Calculated properties

a bilayer of WSiGeN4 (N-Si-N-W-N-Ge-N from the bottom) on WSi2N4 in AbBcBbA CbBaBbC stacking, sites lettered from the bottom, anions in capitals, strained to a common lattice by HSE06 on r²SCAN+rVV10 geometries (remark: not checked against measurements) → VB edge position at Γ relative to E_vac on the upper side -5.972 eV, layer-projected weight of the valence band maximum (VBM) on layer 1 from the bottom 30 %, layer-projected weight of the valence band maximum (VBM) on layer 2 from the bottom 70 %, CBM energy at the K point referenced to the top-surface vacuum level -3.533 eV, layer 1 character of the conduction-band minimum (bottom layer = 1) 0.00 %, layer 2 character of the conduction-band minimum (bottom layer = 1) 100 %
wurtzite AlN [P63mc], Ga on Al's site next to Hf on Al's site, charge 0, spin 1/2, about C1 symmetry, nucleus: N with 4 Al at 1.87 to 1.90 Å, 3.56 Å from the atom with the most spin by PBEsol on HSE06 geometries → isotropic hyperfine parameter A_iso of ¹⁴N 28.3 MHz, axial part b of the ¹⁴N hyperfine interaction (A∥ = a_iso + 2b) 1.44 MHz, integrated spin magnetization in the atom's Voronoi volume 0.045 electrons
InP, defect pair of substitutional beryllium on the indium site and a vacancy on the phosphorus sublattice (BeIn–VP), most stable configuration of each charge state by r²SCAN → lowest eigenvalue of the elastic dipole tensor in charge state 0 (positive for lattice expansion) -19.1 eV, intermediate eigenvalue of the elastic dipole tensor in charge state 0 (positive for lattice expansion) -13.0 eV, maximum eigenvalue of the elastic dipole tensor Pij for q = 0 (positive = expansive) -5.7 eV
hexagonal GeO2, vacancy on the germanium sublattice (VGe), total magnetic moment 1 μB for q = -1 and 0 μB for q = -2, metastable configuration at q = -1 by DD-r²SCAN (remark: one charge is never the lowest (negative U); one vibration describes it poorly; such values missed their lab check) → S (q = -1, from the q = -2 geometry) 99, energy of the effective phonon mode at charge -1, 1D configuration coordinate for the -1/-2 transition 22 meV, S (q = -2, from the q = -1 geometry) 35, energy of the effective phonon mode at charge -2, 1D configuration coordinate for the -1/-2 transition 49 meV, emission linewidth at 0 K for electron capture by the -1 charge state 0.42 eV
reaction in which H2O2 oxidizes the Si-Si bond of the silicon model cluster Si(OH)3-SiH(SiH3)2 in water, multistep oxidation in 1 M etchant with 3 extra explicit solvent waters by B3LYP-D4/C-PCM (remark: this method missed its lab check) → ΔG at 25 °C from the lower to the upper of the two points defining the ωB97M-V barrier 88.0 kJ mol⁻¹
Ni_i in amorphous TiSi2O6, cell average, taking the minimum-energy configuration from each cell by PBEsol on r²SCAN geometries (remark: not checked against measurements; a learned potential made the glass; charge or spin leaves the guest in some cells; an electronic state is unsure; inside a band) → transition level ε(3+/2+) measured from the VBM -0.49 eV
reaction Ir(C2H4)2(acac)* → Ir(C2H4)2* + acac* on Ir(211) precovered with 7.7 CO per nm², 1.82 nm² cell, acac: acetylacetonate by harmonic transition-state theory on rev-vdW-DF2 (remark: this method missed its lab check on clean surfaces' barriers; the barrier may be too high, as the path starts above the reactants' lowest state; DFT didn't follow the whole path; may be too fast, as any rise to the separated fragments isn't counted) → 200 °C forward rate constant, log10(k/s⁻¹) 8.8, 300 °C forward rate constant, log10(k/s⁻¹) 9.5, 400 °C forward rate constant, log10(k/s⁻¹) 10.1, common logarithm of the reaction probability per surface collision from the gas phase at 300 °C, layer blocking not included -3.2
reaction Mo((CH3)3CNH2)((CH3)3CN)(NH)* → Mo((CH3)3CN)(NH)* + (CH3)3CNH2* on Mo/N-terminated β-Mo2N(001) by RPBE//rev-vdW-DF2 → Ea from the adsorbed reactant 0.37 eV
Ru [P63/mmc], C-S pair (interstitial C and S on Ru's site), 96-site supercell, 1.77 Å apart, sharing no host neighbours, C beside 4 Ru by PBEsol on rescaled r²SCAN geometries (remark: not checked against measurements; the interaction reaches far, so further shells and periodic images may matter) → binding energy of the complex (positive if association is favoured) 0.645 eV
ZrSi2 [Cmcm], substitutional iridium on the zirconium site (IrZr) by RPBE on r²SCAN geometries (remark: not checked against measurements) → solution energy of Ir relative to bulk Ir and bulk Zr 2.32 eV
ZnMgO2 [Pmc21], nitrogen at an interstitial site (N_i), chemically ordered alloy by r²SCAN with HSE06 band edges (remark: a lower state may be missing; a further charge may be stable) → highest stable charge q 3 e, lowest charge state that is stable -1 e
tetragonal (P42/nmc) ZrO2 with Sc on 12.5% of the cation sites and compensating vacancies on 3.12% of the O sites, clamped to the polar phase's (111) plane at 0% biaxial strain, in its own lowest orientation, one quasi-random Zr28Sc4O62 cell by r²SCAN+rVV10 (remark: this method missed its lab check) → mean static relative permittivity at constant strain 40.8, static relative permittivity perpendicular to the film plane, strain held fixed, 4-fold axis inclined about 55° to the normal 37.6, lowest principal static dielectric constant at constant strain 20.9, intermediate principal static dielectric constant at constant strain 48.3, highest principal static relative permittivity at constant strain 53.0